Computed values

Formula & Symmetry & System & Theory & Result \\
\hline
WMoIr2Co4 & Amm2 & +1% biaxial strain in the (001) plane, other dimensions held & GGA-PBEsol & density of states within about 0.2 eV of the Fermi level 0.781 states/eV per atom; spin polarisation near the Fermi level 6.71 %; largest spin moment on one atom 0.588 μB; energy relative to the unstrained cell 5.482 meV/atom; mean in-plane stress, positive in tension 6.947 GPa \\
Bi1 Cl6 Cu2 Tl1 & R$\bar{3}$, #148 & - & GGA-PBEsol & energy of formation -0.78 eV/atom \\